First-principles data

At the r2SCAN level, an O atom (neighbours Ga at 1.86 Å (which has 5 O), Ga at 2.01 Å (5 O), In at 2.11 Å (5 O); H at 2.21 Å; 2.21 Å from the defect) at an O vacancy holding one H (charge -1; as H on metal; the missing O was bonded to 1 In, 1 Ga and 1 Zn; nearest metals In at 1.5 Å, Ga at 1.6 Å, Ga at 2.6 Å, Ga at 3.5 Å and Ga at 3.6 Å) in InGaZnO4 (amorphous) (remark: not checked against measurements; a learned potential made the glass; the structure isn't a minimum in HSE06; metals trap two of the electrons, and in HSE06 such forms are almost never as stable as charge +1; without the cell's charged background, about 0.2 eV higher per unit of positive charge; with the core hole its sign may differ) shows an initial-state O 1s binding-energy shift (relative to its element's mean in the defect-free film) of -0.88 eV and an initial-state O 1s binding-energy shift (relative to the same atom without the defect) of -0.88 eV.
At the r2SCAN level, an O atom (bonded to 1 In and 2 Ga; 3.09 Å from the defect) at an O vacancy holding one H (charge +1; as H on metal; the missing O was bonded to 1 In and 2 Ga; nearest metals Ga at 1.8 Å, In at 2.0 Å, Ga at 2.7 Å, Ga at 3.0 Å and In at 3.2 Å) in amorphous indium gallium oxide with an atomic In:Ga ratio of 1:1 (remark: not checked against measurements; a learned potential made the glass; without the cell's charged background, about 0.2 eV higher per unit of positive charge; with the core hole its sign may differ) shows an initial-state O 1s binding-energy shift (relative to its element's mean in the defect-free film) of -0.62 eV and an initial-state O 1s binding-energy shift (relative to the same atom without the defect) of -0.12 eV.
According to r2SCAN, an O atom (bonded to 1 Ga and 2 Zn; 2.69 Å from the defect) at an O vacancy holding one H (charge +1; as H on metal; the missing O was bonded to 1 Ga and 2 Zn; nearest metals Ga at 1.8 Å, Zn at 1.9 Å, Zn at 2.3 Å, Zn at 2.6 Å and Ga at 3.3 Å) in amorphous indium gallium zinc oxide with an atomic ratio of In:Ga:Zn = 1:3:6 (remark: not checked against measurements; a learned potential made the glass; without the cell's charged background, about 0.2 eV higher per unit of positive charge; with the core hole its sign may differ) has an initial-state O 1s binding-energy shift (relative to its element's mean in the defect-free film) of -0.53 eV and an initial-state O 1s binding-energy shift (relative to the same atom without the defect) of 0.34 eV.
At the r2SCAN level, an O atom (bonded to 2 In, 1 Ga and 1 Zn; 2.34 Å from the defect) at an O vacancy holding one H (charge +1; as H on metal; the missing O was bonded to 2 In, 1 Ga and 1 Zn; nearest metals Zn at 2.0 Å, In at 2.1 Å, Ga at 2.3 Å, In at 2.5 Å and Zn at 3.2 Å) in amorphous indium gallium zinc oxide with an atomic ratio of In:Ga:Zn = 3:1:2 (remark: not checked against measurements; a learned potential made the glass; without the cell's charged background, about 0.2 eV higher per unit of positive charge; with the core hole its sign may differ) shows an initial-state O 1s binding-energy shift (relative to its element's mean in the defect-free film) of 0.65 eV and an initial-state O 1s binding-energy shift (relative to the same atom without the defect) of 0.52 eV.